DFT results

* LiAgIn2Te4 (space group I-4): HSE06+D3 calculated bandgap energy 1.86 eV
* Ti15NbN8 (space group Imm2): DFT (r2SCAN) calculated bandgap energy 0.00 eV
* BeCdSi2P4 (space group I-4), start: r²SCAN: GW (G₀W₀@r2SCAN) calculated bandgap energy 2.25 eV
* Au2BiSb3 (space group R-3): hybrid DFT (HSE06) calculated bandgap energy 0.00 eV